Within r²SCAN, orthorhombic Zr-Au-Cu compound Zr$_2$AuCu [No. 25] is found to have a theoretical band gap of 0.00 eV.
Within HSE, orthorhombic Mg$_2$PbSnS$_4$ (magnesium lead tin sulfide) [No. 25] (cell parameters taken from Mg$_2$PbSnSe$_4$) is found to have a theoretical band gap of 1.64 eV.
cubic strontium aluminum niobate [No. 225] (+1.5% [111] uniaxial strain) was studied in HSE, where its theoretical band gap equals 4.45 eV.
Within vdW-DF3-opt2, cubic Ti-Ru-Al compound TiRuAl$_2$ [No. 216] (under 8 GPa) is found to have a theoretical band gap of 0.55 eV.